Compound	Space group	System	Theory	Substitutional energy [eV]
TiMoSe₃Te	P3m1	arsenic dopant on a selenium site (site 2 of 3), substituted fraction x = 1/12	r2SCAN+rVV10	1.3